Formula  Case  Method  Remark  Result
amorphous In-Ga oxide (In:Ga = 1:2)  O atom (bonded to 2 In and 1 Ga at 1.82 to 2.19 Å), defect-free, quenched sample 6  r2SCAN  such values missed their lab check; a learned potential made the glass  ¹⁷O quadrupolar coupling constant C_Q 5.49 MHz; electric field gradient asymmetry parameter 0.45
amorphous GaZnO_x (Ga/Zn = 5/1)  O atom (bonded to 2 Ga and 1 Zn; 3.16 Å from the defect) at an O vacancy with one H 2.8 Å away (charge -1; as H on metal; the missing O was bonded to 3 Ga; the metals nearest to the vacant site are Ga at 1.5 Å, Ga at 1.6 Å, Ga at 2.3 Å, Ga at 2.9 Å and Ga at 3.1 Å)  LAK on r²SCAN geometries  such values missed their lab check; a learned potential made the glass; metals trap two of the electrons  ¹⁷O quadrupolar coupling constant C_Q 4.84 MHz
amorphous In-Ga oxide (In:Ga = 1:5)  O atom (bonded to 3 Ga; 2.94 Å from the defect) at an O vacancy (charge 0; the missing O was bonded to 3 Ga; nearest metals Ga at 1.4 Å, Ga at 1.6 Å, Ga at 2.8 Å, Ga at 3.2 Å and Ga at 3.4 Å)  r2SCAN  such values missed their lab check; a learned potential made the glass  ¹⁷O quadrupolar coupling constant C_Q 5.94 MHz; electric field gradient asymmetry parameter 0.73
amorphous In-Ga-Zn oxide (In:Ga:Zn = 2:1:3)  O atom (bonded to 2 In, 1 Ga and 1 Zn; 2.45 Å from the defect) at an O vacancy holding one H (charge -1; as H on metal; the missing O was bonded to 2 In, 1 Ga and 1 Zn; nearest metals In at 1.8 Å, In at 2.2 Å, Ga at 2.4 Å, Zn at 2.8 Å and Zn at 3.4 Å)  LAK on r²SCAN geometries  such values missed their lab check; a learned potential made the glass; it may ionize in a larger cell; metals trap two of the electrons, and in HSE06 such forms are almost never as stable as charge +1; includes a lasting rearrangement of the glass; the sign means little, as η is near 1  ¹⁷O quadrupolar coupling constant C_Q -1.44 MHz